DFT results

the gas-phase ligand exchange TaCl5 + Zn(C2H5)2 → Ta(C2H5)Cl4 + Zn(C2H5)Cl was studied in PW6B95-D3(BJ)//ωB97X-D3(BJ) (remark: not checked against measurements), where its ΔH<sub>rxn</sub> at 298 K equals -43.0 kJ mol⁻¹.
Within r²SCAN-D4//ωB97X-D3(BJ), the gas-phase reaction H2O + cyclo[OSiH2OSiH2OSiH2] → HOSiH2OSiH2OSiH2OH (second reactant: a molecular model of a siloxane ring of three Si; surface modeled: silica) (remark: not checked against measurements) is found to have a ΔH<sub>rxn</sub> at 298 K of -24.0 kJ mol⁻¹.
the gas-phase reaction HfCl4 + cyclo[OSiH2OSiH2] → Hf(OSiH2OSiH2Cl)Cl3 (second reactant: a molecular model of a siloxane ring of two Si; surface modeled: silica) was studied in PW6B95-D3(BJ)//ωB97X-D3(BJ) (remark: not checked against measurements; the new group bends back onto the metal, which a surface may not allow), where its ΔH<sub>rxn</sub> at 298 K equals -130.3 kJ mol⁻¹.
Within ωB97M(2)//PBE0-D3(BJ), the gas-phase reaction Nb(NEtMe)5 + H2O → Nb(NEtMe)4(OH) + HNEtMe (remark: not checked against measurements) is found to have an enthalpy of reaction at 298 K of -44.1 kJ mol⁻¹.
the gas-phase reaction MoO2Br2 + C6H5OH → MoO(OC6H5)(OH)Br2 (second reactant: a molecular model of a phenolic hydroxyl; surface modeled: an oxidised carbon mask, or a resist) was studied in r²SCAN-D4//ωB97X-D3(BJ) (remark: not checked against measurements), where its ΔH<sub>rxn</sub> at 298 K equals -37.7 kJ mol⁻¹.
Within CCSD(T)//ωB97X-D3(BJ), the gas-phase abstraction pathway from CuI + SiH<sub>3</sub> to Cu + SiH<sub>3</sub>I (remark: the same calculation in ωB97M-V missed its lab check on transition metals' reaction enthalpies) is found to have a ΔH<sub>rxn</sub> at 298 K of -31.0 kJ mol⁻¹.
the gas-phase reaction MoOF4 + Si(OSiH3)3 → MoOF3 + SiF(OSiH3)3 (second reactant: a molecular model of an E′ centre, which is a threefold Si with an unpaired electron; surface modeled: silica) was studied in ωB97M-V//ωB97X-D3(BJ) (remark: not checked against measurements), where its ΔH<sub>rxn</sub> at 298 K equals -276.8 kJ mol⁻¹, its ΔG<sub>rxn</sub> (100 °C, 1 bar) equals -279.9 kJ mol⁻¹, its ΔG<sub>rxn</sub> (200 °C, 1 bar) equals -280.9 kJ mol⁻¹, its ΔG<sub>rxn</sub> (300 °C, 1 bar) equals -281.9 kJ mol⁻¹ and its ΔG<sub>rxn</sub> (400 °C, 1 bar) equals -283.0 kJ mol⁻¹.
the gas-phase reaction MoOF4 + Si(CH3)(OSiH3)3 → MoO(CH3)F3 + SiF(OSiH3)3 (second reactant: a molecular model of a methyl; surface modeled: a low-k organosilicate) was studied in CCSD(T)//ωB97X-D3(BJ) (remark: not checked against measurements), where its ΔH<sub>rxn</sub> at 298 K equals -39.8 kJ mol⁻¹.
Within ωB97M(2)//PBE0-D3(BJ), the gas-phase reaction P(NEt2)3 + NH3 → P(NH2)(NEt2)2 + HNEt2 (remark: not checked against measurements) is found to have an enthalpy of reaction at 298 K of 8.7 kJ mol⁻¹.
the homogeneous gas reaction in which Co(CH<sub>2</sub>CHCH<sub>2</sub>)(CO)<sub>2</sub> oxidatively adds SiH<sub>2</sub>Cl<sub>2</sub> to afford Co(CH<sub>2</sub>CHCH<sub>2</sub>)(SiH<sub>2</sub>Cl)Cl(CO)<sub>2</sub> was studied in ωB97M-V//ωB97X-D3(BJ) (remark: this method missed its lab check on transition metals' reaction enthalpies; a species has a lower, rearranged form), where its ΔH<sub>rxn</sub> at 298 K equals 11.0 kJ mol⁻¹, its ΔG<sub>rxn</sub> (100 °C, 1 bar) equals 78.4 kJ mol⁻¹, its ΔG<sub>rxn</sub> (200 °C, 1 bar) equals 96.5 kJ mol⁻¹, its ΔG<sub>rxn</sub> (300 °C, 1 bar) equals 114.5 kJ mol⁻¹ and its ΔG<sub>rxn</sub> (400 °C, 1 bar) equals 132.2 kJ mol⁻¹.
Within CCSD(T)//ωB97X-D3(BJ), the gas-phase ligand exchange Ta(CH3)3Cl2 + Si2H6 → TaH(CH3)3Cl + SiH3SiH2Cl (remark: not checked against measurements) is found to have a ΔH<sub>rxn</sub> at 298 K of 100.7 kJ mol⁻¹.
the gas-phase reaction PtMe2(cod) + NH3 → PtMe(NH2)(cod) + CH4 (cod: 1,5-cyclooctadiene) was studied in ωB97M(2)//PBE0-D3(BJ) (remark: not checked against measurements), where its enthalpy of reaction at 298 K equals -17.0 kJ mol⁻¹.
Within PBE0-D3(BJ)//ωB97X-D3(BJ), the ligand-exchange pathway from Ga(CH3)3 + AlCl3 to Ga(CH3)2Cl + Al(CH3)Cl2 in the gas phase (remark: not checked against measurements) is found to have a ΔH<sub>rxn</sub> at 298 K of -16.0 kJ mol⁻¹.
the gas-phase reaction Al(CH3CH(CH3)O)(CH3)2 + Si(O)(OSiH3)3 → Al(CH3CH(CH2)O)(CH3)2 + Si(OH)(OSiH3)3 (second reactant: a molecular model of a non-bridging oxygen, which is an Si-O radical; surface modeled: silica) was studied in r²SCAN-D4//ωB97X-D3(BJ) (remark: not checked against measurements; the pair has a much lower bound form, so the molecule may stay on the site instead), where its ΔH<sub>rxn</sub> at 298 K equals -82.2 kJ mol⁻¹.
Within PBE0-D3(BJ), the gas-phase reaction Al(CH3CH(CH2)CH3)2(CH3) → Al(CH3CH(CH2)CH3)(CH3) + CH3CH(CH2)CH3 (remark: not checked against measurements) is found to have an enthalpy of reaction at 298 K of 310.8 kJ mol⁻¹ and an entropy change of the reaction at 298 K and 1 bar of 195 J/(mol K).
Within RPBE//PBE0-D3(BJ), the gas-phase reaction Al(CH3CH(CH2)CH3)2(N(CH3)2) → Al(CH3CH(CH2)CH3)(N(CH3)2) + CH3CH(CH2)CH3 (remark: not checked against measurements) is found to have an enthalpy of reaction at 298 K of 262.9 kJ mol⁻¹.